HSE06 on r²SCAN geometries run on amorphous InGaZnO4 (cooled at 270 K/ps), O atom (bonded to 2 In, 1 Ga and 1 Zn; 3.31 Å from the defect) at an O vacancy (charge 0; the missing O was bonded to 1 In and 2 Ga; nearest metals Ga at 1.7 Å, In at 2.0 Å, Ga at 2.1 Å, Ga at 3.0 Å and Zn at 3.3 Å) (remark: such values missed their lab check; a learned potential made the glass) finished: nuclear quadrupole coupling constant C_Q of ¹⁷O = -2.65 MHz
HSE06 on r²SCAN geometries run on non-crystalline Ga-Zn oxide of metal composition Ga:Zn = 1:2, Zn atom (bonded to 4 O; 3.70 Å from the defect) at an O vacancy (charge 0; the missing O was bonded to 2 Ga and 2 Zn; nearest metals Ga at 1.6 Å, Ga at 1.7 Å, Zn at 2.6 Å, Zn at 2.8 Å and Zn at 3.3 Å) (remark: such values missed their lab check; a learned potential made the glass; includes a lasting rearrangement of the glass) finished: ⁶⁷Zn quadrupole coupling constant (C_Q) = 22.9 MHz
binary-encounter-Bethe (BEB) theory on Hartree-Fock orbitals with an ωB97M-V threshold run on gaseous Rh(SiH3)(CO)3, name: tricarbonyl(silyl)rhodium (remark: not checked against measurements; Hartree-Fock's electronic state may differ from DFT's) finished: electron collisional ionisation rate coefficient in a Maxwellian plasma with kT_e = 2 eV = 4.8e-16 m³/s, electron collisional ionisation rate coefficient in a Maxwellian plasma with kT_e = 3 eV = 3.4e-15 m³/s, electron collisional ionisation rate coefficient in a Maxwellian plasma with kT_e = 5 eV = 2.1e-14 m³/s, electron collisional ionisation rate coefficient in a Maxwellian plasma with kT_e = 10 eV = 1.1e-13 m³/s
rev-vdW-DF2 run on CpH/Cu(111) finished: shortest interfacial C–Cu bond, adsorbate C to surface Cu = 2.29 angstrom, longest intra-adsorbate C-C bond length = 1.51 angstrom
r²SCAN run on O vacancy complexed with added hydrogen near the interface of a Si4O5N2 film with its Si(001) substrate, 0.3 Å into the amorphous Si4O5N2 from interface 1 (remark: one site in one model; not checked against measurements) finished: E(products) − E(reactants) for passivation by atom exchange with molecular H2, with ε_F at silicon midgap = 0.31 eV
transition-state theory on HSE06-D3(BJ)//r²SCAN+rVV10 run on SiO2 (amorphous, dried, strained exposed Si, 1.4 free OH/nm²), reaction [C6H5N]H* + HfCl4 → [C6H5N]HfCl3* + HCl at a full inhibitor layer of aniline (bound by aniline → C6H6N* + H*; 1.4 per nm²), less one molecule per cell,, 1.45 nm² cell, gas at 10 Pa (remark: not checked against measurements; an unconfirmed saddle; one patch of a glass that a learned potential made; the slab has a lower form; with estimated vibrations) finished: log10 of the net rate per site in s⁻¹ at 150 °C, for this reaction in the absence of competing ones = -9.3, log10 of the net rate per site in s⁻¹ at 250 °C, for this reaction in the absence of competing ones = -5.1, log10 of the net rate per site in s⁻¹ at 350 °C, for this reaction in the absence of competing ones = -3.9
r²SCAN + a wind-force scattering model run on Au [Fm-3m], exchange of a solute Cr atom with a neighboring Au vacancy, 2.92 Å jump with fractional vector 0, 0.5, 0.5 (remark: this method missed its lab check) finished: K (= Z*_w·ρ, j ∥ jump direction, negative along the electron flow) = -65 μΩ-cm
DLPNO-CCSD(T)/CBS//B3LYP-D4 plus ωB97M-V/SMD solvation run on reaction SiF(OSiH3)3 + H2O → SiH3(OH) + SiF(OH)(OSiH3)2 in aqueous solution, undissociated molecules at 1 mol/L in pure water, no explicit solvent (remark: checked against only a few measurements) finished: ΔG of reaction (25 °C) = 7.5 kJ mol⁻¹
rev-vdW-DF2 run on the reaction RuCl(CO)3* + AlH3Cl* → RuHCl(CO)3* + AlH2Cl* on Ru(0001) (remark: this method missed its lab check; only an estimate, as no saddle converged) finished: activation energy E_a (reference: reactants adsorbed separately) = 1.14 eV
HISS run on 4H-SiC [P6_3mc], calcium replacing silicon (Ca_Si), on the quasi-cubic site of Si, net spin 1 μB at charge +1 and 2 μB at charge 0 (remark: the spin is unsure; may be a broken-symmetry spin state; this method missed its lab check) finished: (+/0) charge transition level above the VBM = 0.90 eV, (+/0) charge transition level below the CBM = 2.79 eV
optB88-vdW//r²SCAN+rVV10 run on clean (110) surface of molybdenum, reaction [C4H9S]* + MoO2(acac)2 → acac* + [C4H9S]MoO2(acac) (MoO2(acac)2 = bis(acetylacetonato)dioxomolybdenum) at a full inhibitor layer of butanethiol (bound by BuSH → C4H9S* + ½ H2; 5.9 per nm²), less one molecule per cell,, 1.54 nm² cell (remark: not checked against measurements; from a constrained structure, not a true saddle) finished: E_TS − E(separated reactants) = 1.74 eV, transition-state energy relative to the adsorbed state = 2.74 eV
ωB97M-V//ωB97X-D3(BJ) run on gaseous BBr2, name: boron dibromide (remark: not checked against measurements) finished: vertical IP = 8.33 eV, E(neutral) − E(anion) with both at the neutral equilibrium geometry = 0.92 eV, AEA = 1.69 eV, anion vertical electron detachment energy (VEDE) = 2.57 eV